When a •O=Hf2 center near the interface of a-HfO2 with single-layer WS2 (1.5 Å into the amorphous HfO2 from interface 2) is calculated with r²SCAN+rVV10 (remark: one site in one model; shallow levels aren't counted), the stable net charge for a Fermi energy anywhere between the band edges of the WS2 monolayer is -1 e.